InMe3 adsorbed on Si0.5Ge0.5(100), with OH on each dimer's Si and H on its Ge, on alternate sides of the row, coverage 0.82 per nm², intact / rev-vdW-DF2//r²SCAN+rVV10 (remark: not checked against measurements; one random arrangement of the alloy; at best metastable, as a reacted form is lower in r2SCAN+rVV10) / adsorption energy E_ads (negative = exothermic): -0.90 eV
diamond cubic silicon (space group Fd-3m), substitutional zinc atom, charge 0, spin 1, about C3v symmetry, nucleus: Zn with 4 Si at 2.34 to 2.45 Å, part of the defect and with the most spin / PBEsol on HSE06 geometries (remark: the ground state is unsure; sensitive to the k-mesh; the isotropic part lacks core polarization) / a_iso(⁶⁷Zn): -4.49 MHz / ⁶⁷Zn anisotropic hyperfine constant b (A∥ = a + 2b): -3.58 MHz
cyclo[C(CH2CH3)(O)CHCHCHCH]* → EtCp* + O* on Ru(0001) / optB88-vdW//rev-vdW-DF2 (remark: the same calculation in rev-vdW-DF2 missed its lab check) / intrinsic activation energy of the surface step, from the adsorbed reactant: 0.11 eV
the reaction Ta(N(CH3)2)* → Ta* + N(CH3)2* on N-terminated ε-TaN(10-11) / harmonic transition-state theory on RPBE//rev-vdW-DF2 / log10 of the forward rate constant in s⁻¹ at 200 °C: -2.4 / log10 of the forward rate constant in s⁻¹ at 300 °C: 0.1 / log10 of the forward rate constant in s⁻¹ at 400 °C: 1.8 / common logarithm of the rate constant of the back reaction in s⁻¹ per site, at 300 °C and unit coverages: 7.6
cyclo[C(C)CCHCHCHCH]* → CCHCHCHCHCC* on Mo(110) / r²SCAN+rVV10//rev-vdW-DF2 (remark: not checked against measurements) / reaction energy E_rxn, non-interacting separate adsorbates: -0.86 eV
reaction cyclo[CH(SiCl2)CHCHCHCH]* → cyclo[CH(SiCl)CHCHCHCH]* + Cl* on Si-terminated hexagonal MoSi2(10-11) / rev-vdW-DF2 (remark: this method missed its lab check) / intrinsic activation energy of the surface step, from the adsorbed reactant: 0.12 eV
polar orthorhombic (Pca21) Hf0.5Zr0.5O2 with Al on 3.12% of the cation sites, Ga on 3.12% of the cation sites and compensating vacancies on 1.56% of the O sites, stress-free, one quasi-random Hf15Zr15AlGaO63 cell, uniform polarization reversal with oxygen crossing the cation planes, through Pbcm / r²SCAN+rVV10 / mean anion travel with respect to the cation sublattice: 0.750 Å / path-averaged effective charge of an anion: -2.02 e
electron-induced loss of a singly charged fluorine cation from gas-phase WF3(NH2) leaving neutral WF2(NH2) and 2 free electrons / B2GP-PLYP-D3(BJ)//ωB97X-D3(BJ) (remark: not checked against measurements; a ground state's spin is unsure) / thermodynamic threshold (T = 0 K): 22.58 eV
reaction Hf(N(CH3)2)* + H* → Hf* + HN(CH3)2* on Si-terminated HfSi(210) (axes b < c < a) / harmonic transition-state theory on rev-vdW-DF2 (remark: this method missed its lab check on barriers; a lower minimum lies just before the saddle; only an estimate, as no saddle converged) / log10 of the site-normalized forward rate constant in s⁻¹ at unit coverages, 200 °C: -2.5 / log10 of the site-normalized forward rate constant in s⁻¹ at unit coverages, 300 °C: 0.2 / log10 of the site-normalized forward rate constant in s⁻¹ at unit coverages, 400 °C: 2.1
bare W(110) versus amorphous Ta2O5 with 4.7 OH per nm², initial uptake of tetrakis(dimethylamido)hafnium after the inhibitor aniline (100 Pa; a full layer wherever it stays), precursor at 10 Pa / transition-state theory on optB88-vdW//r²SCAN+rVV10 (no better than guessing on published processes) (remark: r2SCAN+rVV10 missed its lab check on sticking probabilities; first steps on ideal surfaces, not a film's selectivity; one patch of a glass that a learned potential made; the slab has a lower form; this approach missed its lab check on selectivity; uptake on Ta2O5 is rough; uptake on W(110) is rough) / log10 of the uptake selectivity for W(110) over Ta2O5 (ratio of rates) at 150 °C: -4.1 / log10 of the uptake selectivity for W(110) over Ta2O5 (ratio of rates) at 250 °C: 12.4 / log10 of the uptake selectivity for W(110) over Ta2O5 (ratio of rates) at 350 °C: 10.4
reaction Ta(N(CH3)2)5(g) + Si2Cl6(g) + 1/2 H2(g) → TaSi2(s) + 5 HCN(g) + 5 CH4(g) + 6 HCl(g) / ωB97M-V with measured sublimation enthalpies and rev-vdW-DF2's formation energy of the solid (remark: this method missed its lab check) / heat of reaction at 298 K (ΔH): 8.29 eV
gas-phase reaction InF3(NMe3) → InF3 + NMe3 / a collision-limit estimate on PBE0-D3(BJ) (remark: not checked against measurements) / log10 of the upper limit to the high-pressure-limit rate constant (s⁻¹) at 200 °C: 0.8 / log10 of the upper limit to the high-pressure-limit rate constant (s⁻¹) at 300 °C: 3.9 / log10 of the upper limit to the high-pressure-limit rate constant (s⁻¹) at 400 °C: 6.0